Computed values

[r²SCAN] monoclinic HfO2 (space group P21/c), interstitial O, net spin 0 μB at charge +2 and 1 μB at charge +1 (remark: one charge would lose its carrier to a band; such energies were too low in their lab check): E_em^vert (e⁻ capture, initial q = +2) = 1.25 eV